First-principles data

Q: What does PBE give for the (100) surface of ZrPtGe2 (space group Pmn21) (8.2 Å film) (remark: doubtful: it includes the strain energy of another functional's geometry)?
A: The surface energy is 1.10 J/m².

Q: What does LDA give for monoclinic CoGe(100) surface (11.6 Å film) (remark: doubtful: it includes the strain energy of another functional's geometry)?
A: The surface energy is 2.12 J/m².

Task: estimate the PBEsol result for FeB-type SiTi(001) surface (9.9 Å film).
Answer: surface energy 2.70 J/m²

Q: What does vdW-DF-cx give for the (010) facet of calcium zinc fluoride (CaZnF$_4$) (space group Cmmm, orthorhombic) (7.1 Å film)?
A: The surface energy is 0.62 J/m².